DFT results

At the r²SCAN+rVV10//rev-vdW-DF2 level, RhCl(CO)₂* → RhCl(CO)* + CO* on Rh(111) precovered with 9.9 O atoms/nm² (simulation cell of 1.01 nm² in the surface plane) (remark: the same calculation in rev-vdW-DF2 missed its lab check on clean surfaces' barriers; the layer rearranges into a higher form than its reference, and a lower one may exist; the search may have missed a lower arrangement of the layer; the barrier may be far too high, as the top wasn't joined to the reactant; no saddle, as the path falls straight to the products; the slab's lower magnetic state isn't used) shows a top of the proposed energy profile, referenced to the adsorbed reactant of 0.93 eV and a barrier along the proposed path, relative to the gas-phase reactant of -1.44 eV.
At the r²SCAN+rVV10//rev-vdW-DF2 level, SiH₂N(CH₃)₂(ads) → N(CH₃)₂(ads) + SiH₂(ads) on ScSi(010) (Sc/Si termination, cell axes c < a < b) (remark: the same calculation in rev-vdW-DF2 missed its lab check; the program warned about an electronic state; no saddle, as the path falls straight to the products) shows a top of the proposed energy profile, referenced to the adsorbed reactant of 0.24 eV.
According to r²SCAN+rVV10//rev-vdW-DF2, splitting of chemisorbed SiH₂I₂ into adsorbed SiHI₂ and a hydrogen adatom on Si-terminated TaSi₂(10-12) (remark: the same calculation in rev-vdW-DF2 missed its lab check; it probably has a faster way to split; no saddle was found on the path) has a top of the proposed energy profile, referenced to the adsorbed reactant of 0.01 eV and a barrier along the proposed path, relative to the gas-phase reactant of -1.14 eV.
According to RPBE//rev-vdW-DF2, Ru(c-C(CHCH₃)CHCHCHCHCH)(CH₂CHCHCH₂)* → Ru(CH₂CHCHCH₂)* + c-C(CHCH₃)CHCHCHCHCH* on Ru(10-11) (remark: a bond is so stretched that an adsorbate may be little more than its pieces; no saddle, and the path may rise further) has a top of the proposed energy profile, referenced to the adsorbed reactant of 0.19 eV.